1. VN(100) [Fm$\bar{3}$m]/As$_2$O$_5$(100) [P2$_1$2$_1$2$_1$] interface: r2SCAN+rVV10 with HSE06 band edges (remark: this method failed a lab check: a barrier's change between two metals on one substrate) electron barrier 0.27 eV, hole barrier 3.52 eV
2. Mo$_2$N(001) [I4$_1$/amd]/ZnCr$_2$O$_4$(100) [Fd$\bar{3}$m] interface: r2SCAN+rVV10 with HSE06 band edges (remark: this method failed a lab check: a barrier's change between two metals on one substrate) electron barrier 2.04 eV, hole barrier 2.22 eV
3. Co$_2$FeSi(110) [Fm$\bar{3}$m]/Sc$_2$Se$_3$(001) [Fddd] interface: r2SCAN+rVV10 with HSE06 band edges (remark: this method failed a lab check: a barrier's change between two metals on one substrate) electron barrier 0.19 eV, hole barrier 1.06 eV
4. Rh(111) on Zr-ended SrZrO3(101) (orthorhombic perovskite structure): r2SCAN+rVV10 with HSE06 band edges electron barrier 2.45 eV
5. film of Sr on 4H-SiC(0001): r2SCAN with HSE06 band edges (remark: this method failed its lab check) electron barrier 1.61 eV, hole barrier 1.52 eV
6. Au(111) on BaO-ended BaTiO3(001) (cubic perovskite structure): r2SCAN+rVV10 with HSE06 band edges electron barrier 2.53 eV
7. ZrNCl monolayer/RuAl(110): r2SCAN+rVV10 with HSE06 band edges (remark: this method failed a lab check: a barrier's change between two contacts, against spectra) electron barrier 0.167 eV, hole barrier 2.714 eV
8. Pm-3m SrTl(111) on Fm-3m ZrO2(111): r2SCAN+rVV10 with HSE06 band edges (remark: this method failed a lab check: a barrier's change between two metals on one substrate) electron barrier 0.57 eV, hole barrier 4.42 eV
9. film of ZrIr$_2$ on AlN(0001): r2SCAN with HSE06 band edges (remark: this method failed its lab check) electron barrier 2.70 eV, hole barrier 2.91 eV
10. Eu on ZnO(10-10): r2SCAN with HSE06 band edges (remark: this method failed its lab check) electron barrier -0.18 eV, hole barrier 2.68 eV
11. film of YCo$_3$ on α-Ga$_2$O$_3$(0001): r2SCAN with HSE06 band edges (remark: this method failed its lab check) electron barrier 0.34 eV, hole barrier 4.28 eV
12. film of ScNi$_5$ on ZnO(0001): r2SCAN with HSE06 band edges (remark: this method failed its lab check) electron barrier -0.96 eV, hole barrier 3.45 eV